crystal, symmetry, case, functional, remark, "near-Fermi-level density of states (DOS, window half-width ≈ 0.4 eV) [states/eV per atom]"
Sc3ZnO, #176, "N substituting for O, site fraction 1/6", SOGGA11, -, 0.803
Sc12ZnIn3, #123, "Sn substituting for In (site 2 of 2), site fraction 1/6", DFT (r2SCAN), -, 1.394
AuAg8In3, #156, "neutral In antisite on the Au site, 48-atom simulation cell", rMS-RPBEl, doubtful, 0.248
AgCu3Al2, #156, -, GAM, -, 0.285
Ni2Cu7, #189, "neutral Cu vacancy defect (11-fold site), 27-atom simulation cell", DFT (r2SCAN), -, 0.659
Hf2ZrC2N, #156, -, BEEF-vdW, -, 0.169
Y3Al4Ge2, #157, "neutral N interstitial, 27-atom simulation cell", DFT (PBEsol), -, 0.371
Ca2PdCuP2, #187, "neutral Ca vacancy defect, 24-atom simulation cell", DFT (PBEsol), -, 0.453